First-principles data

1. Pb2CdHg3Se2Te4 (Cm): DFT (PBEsol) formation energy -0.23 eV per atom
2. CaSn (Cmcm), (010) surface, 22.9 Å film: MACE-MPA-0 (machine-learned potential) E_surf 0.44 J/m^2
3. TaNbCTe (100) (Imm2), slab thickness = 6.4 Å: DFT (PBE) WF 3.84 eV
4. InTe (010) (C2/m), slab thickness = 8.9 Å: DFT (PBEsol) electron affinity χ 4.47 eV
5. Li2IrGa (F-43m): DFT (PBE) electronic DOS in a window of about ±0.2 eV centered on the Fermi energy 0.286 states/eV per atom, ⟨vF⟩ 8.413 10⁵ m/s
6. Tl3AsSe3 (R3m), neutral V_{As}, simulation box of 28 atoms: r2SCAN meta-GGA mean outward displacement of first-shell atoms from the defect site -0.731 Å, maximum atomic displacement in the host lattice 2.109 Å
7. W4Se5Te3 (Pm), neutral V_{Se} (site 1 of 5), 24-atom simulation cell, with respect to the elemental phases: PET-MAD-S 1.6 (machine-learned potential) (remark: doubtful: it includes the strain energy of another functional's geometry) E_form 3.60 eV
8. AgCuZn3 (P3m1): PET-OMAD-S (machine-learned potential) (remark: without LO-TO splitting) maximum zone-center phonon frequency (no LO-TO splitting) 238 1/cm
9. InGa2Al3As6 (Pm), neutral V_{As} (site 5 of 6), 24-atom simulation cell, with respect to the elemental phases: DFT (PBEsol) E_form 2.38 eV
10. TaWS4 (P-6m2), V substituting for Ta, 1 in 4: DFT-LDA (remark: doubtful: it includes the strain energy of another functional's geometry) ΔE_sub 0.39 eV
11. GeSb2STe3 (R3m): LDA (VWN) (remark: doubtful: the gap is so narrow that the bands may be inverted) electron effective mass m* 0.14 m0
12. GeSi2C2Sn (P3m1), Al_{Ge}, 1 of 4 replaced: DFT (PBEsol) electronic DOS in a window of about ±0.4 eV centered on the Fermi energy 0.144 states/eV per atom
13. Al5InP3As3 (010) (Cm), slab thickness = 17.9 Å: DFT-LDA electron affinity χ 4.47 eV
14. In3As2Sb (P3m1), (11-20) surface, 6.6 Å film: MS2 theoretical min. direct gap 0.636 eV
15. Pt2GeSi, (100) film, around 7 Å in thickness, indices relative to the ordered structure's axes, outermost Ge exchanged for Sn: DFT (PBEsol) avg. NN distance rNN 2.428 Å, out-of-plane distance between the outermost atoms 6.394 Å, substituent–host NN distance in the slab 2.714 Å
16. InGaNAs (R3m), (11-20) surface, 7.2 Å film: r2SCAN meta-GGA avg. NN distance rNN 2.145 Å, geometric slab thickness excluding atomic radii 6.915 Å, minimum interatomic distance 1.923 Å